When an orthorhombic Sc2AuAgO4(0 1 0) slab (Pbcm) is calculated with r²SCAN+rVV10, the surface energy σ is 1.1 J/m².

When a hexagonal PbBaSi3O9(0001) slab (P-6c2) is calculated with DFT-r2SCAN, the surface energy σ is 1.1 J/m².

When an orthorhombic Y3Ge4(0 0 1) slab (Cmcm) is calculated with r²SCAN+rVV10 (remark: perhaps lowered by a distortion), the surface energy σ is 1.1 J/m².

We ran r²SCAN+rVV10 on the (100) surface of NaGaAlAsTe2 (Pmm2) and found that its surface energy σ is 0.6 J/m².

We ran DFT-r2SCAN on an orthorhombic Pd3Ba2(0 2 1) slab (Cmce) and found that its surface energy σ is 0.7 J/m².

We ran DFT-PBEsol on a cubic NiMgLa4(1 1 1) slab (F-43m) (another cut, no spin) and found that its surface energy σ is 1.0 J/m².

We ran DFT-r2SCAN on a tetragonal InCd2AgSe4(1 0 1) slab (I-42m) and found that its surface energy σ is 0.4 J/m².

When an orthorhombic LaAsTe(1 0 1) slab (Pnma) is calculated with r²SCAN+rVV10, the surface energy σ is 0.8 J/m².